Calculated properties

Formula	Symmetry	Theory	Elastic stiffness C11 [GPa]	Elastic stiffness C12 [GPa]	Elastic stiffness C13 [GPa]	Elastic stiffness C22 [GPa]	Elastic stiffness C23 [GPa]	Elastic stiffness C33 [GPa]
Ho2Co2Al	Immm	r2SCAN	142	73.2	79.4	166	50.4	105